Simulation summary

* Hf5ZrN6 [C2/m], neutral Hf vacancy (site 2 of 3), 36-atom cell: DFT (PBEsol) average nearest-neighbor outward relaxation at the defect site 0.076 Å, maximum host-atom displacement 0.106 Å
* BaBi2Cl8 [#12]: PBE0@PBE computed E_g 4.68 eV
* W3MoSi8 [P2/m]: r2SCAN meta-GGA density of states within about 0.4 eV of the Fermi energy 0.093 states/eV per atom
* HfNiGeSi [#31]: MACE-MPA-0 (machine-learned potential) heat of formation -0.43 eV per atom
* double hexagonal close-packed lanthanum: AM05 density of states within about 0.2 eV of the Fermi energy 1.483 states/eV per atom
* YTi3O6 [#146]: DFT (PBEsol) (remark: doubtful: it includes the strain energy of another functional's geometry) heat of formation -3.11 eV per atom
* α2-Ti3Ga(0001) slab, 11.5 Å thick: DFT (PBEsol) E_vac − E_F 4.21 eV
* AgAl3 [#65], Ga substitutional on Al (GaAl) (next to 4 Ag and 8 Al), 1 in every 24 substituted: BLYP (remark: doubtful: it includes the strain energy of another functional's geometry) substitution energy E_sub 0.32 eV
* ordered NbAs0.5P0.5(010) slab [#44], 3.4 Å thick: revPBE (remark: doubtful: it includes the strain energy of another functional's geometry) specific surface energy 1.63 J m-2
* B6P5As [Cm], C substituting for P (site 4 of 5), 1 in 15: TPSS (remark: doubtful: it includes the strain energy of another functional's geometry) substitution energy E_sub 2.13 eV
* AgBiS(010) slab [#62], 4.4 Å thick: DFT (PBE) ionization energy 5.05 eV
* loellingite iron diarsenide, Ir substitutional on Fe (IrFe), 1 in every 8 substituted: MACE-MPA-0 (machine-learned potential) substitution energy E_sub -0.37 eV
* RuCoGeSi(100) slab [#4], 4.6 Å thick: DFT (PBEsol) mean nearest-neighbour (NN) spacing 2.348 Å, film thickness t from the outermost nuclear positions 3.586 Å, shortest interatomic distance d_min 2.319 Å
* La3GdPt4Bi4 [#215]: r2SCAN meta-GGA maximum spin magnetic moment on a single atom 7.054 Bohr magnetons
* Mg2CdZnO4 [#38]: DFT (PBE) polycrystalline shear modulus in the Voigt-Reuss-Hill approximation 30.13 GPa, modulus of elasticity (Hill average) 82.31 GPa, Poisson's ratio (Voigt–Reuss–Hill average) 0.366, aggregate compressional wave velocity V_P 5.737 km s⁻¹, S-wave velocity of the polycrystalline material 2.638 km s⁻¹
* HfPtSSe3 [Pm], sheet, 1 layer: HSEsol computed minimum vertical band gap 1.539 eV